Computed values

Crystal  Theory  Distance between the two central atoms [angstrom]
gaseous [AlCl2(OAc)]2  PBE0-D3(BJ)  4.080